cubic Laves phase NbCr2, +1% strain applied along the [110] axis; GGA-PBEsol; density of electronic states g(E) within roughly 0.2 eV on either side of the Fermi level: 1.171 states/eV per atom; strain energy per atom: 0.659 meV/atom; uniaxial stress (+ tensile, − compressive): 1.862 GPa
Bi2Sn3Sb6 (R3m); GGA-PBEsol; density of electronic states g(E) within roughly 0.4 eV on either side of the Fermi level: 0.405 states/eV per atom
Nb2Rh (Fmmm, orthorhombic); HSE; transverse wave speed c_T in a polycrystalline solid: 2.187 km/s; θ_D from elastic constants: 290.5 K
Ba4Mg4AsP3O2 (Amm2, orthorhombic), under biaxial strain of -4.5% in the (010) plane, other dimensions fixed; HSE (remark: doubtful: two programs disagree under PBEsol); strain energy per atom: 43.03 meV/atom